DFT results

At the DFT (r2SCAN) level, Mg3Co2O6 (space group C2/m) shows a magnetic moment of 0.00 μB/atom. At the r2SCAN+rVV10 level, Ca3GeBr2 (space group Immm) shows a magnetic moment of 0.00 μB/atom. According to r2SCAN+U, Li2CuUO4 (space group I-4m2) has a magnetic moment of 0.00 μB/atom. According to DFT (r2SCAN), Re3B (space group Cmcm) has a magnetic moment of 0.00 μB/atom. According to DFT (r2SCAN), Sr2TaReO6 (space group Fm-3m) has a magnetic moment of 0.20 μB/atom. According to r2SCAN+rVV10, Ra2SbI (space group R-3m) has a magnetic moment of 0.00 μB/atom. According to DFT (r2SCAN), Zn14As2S17 (space group Cm) has a magnetic moment of 0.00 μB/atom. At the DFT (r2SCAN) level, KAuCd4As2 (space group R-3m) shows a magnetic moment of 0.00 μB/atom. At the hybrid DFT (HSE06) level, PbLuInS4 (space group Pnma) shows a magnetic moment of 0.00 μB/atom. At the r2SCAN+rVV10 level, Ge2P2S6 (space group R-3) shows a magnetic moment of 0.00 μB/atom. According to DFT-PBEsol, Li3Ru2CuSi2 (space group P-4m2) has a magnetic moment of 0.00 μB/atom. According to r2SCAN+D4, ZrSeS (space group P3m1) has a magnetic moment of 0.00 μB/atom.